Computed values

According to r2SCAN ΔSCF on r2SCAN+rVV10 geometries, a Ti atom (in C6H18N3Ti; bonded to 3 N, and to O of the surface) of the adsorbed product of the step O-H* + Ti(NMe2)4 → O-Ti(NMe2)3* + HNMe2 on (2×1)-reconstructed Ge(100) surface with one Ge–OH and one Ge–H per dimer, all Ge–OH on the same side of the row (coverage 0.78 per nm²) (remark: not checked against measurements; the product may have lower forms; less sure for a transition metal in a compound) has an initial-state part of the Ti 2p3/2 shift (relative to Ti bonded to 4 N in gaseous Ti(NMe2)4) of 0.95 eV.